Computed values

Task: estimate the DFT (r2SCAN) result for Pd9Au2In (space group P4/mmm).
Answer: D(EF) with spin-orbit interaction 0.96 per eV per atom